Formula & System & Functional & Shortest nonbonded distance from adsorbate H to surface Al [Å] & Largest change in Si-Si bond length on adsorption [Å] & Largest change in Si-H bond length on adsorption [Å] \\
\hline
Si$_{2}$H$_{6}$ adsorbed on the clean Al(111) surface & adsorbed as the whole molecule, 0.91 per square nanometre & r²SCAN+rVV10 & 2.87 & 0.008 & 0.004 \\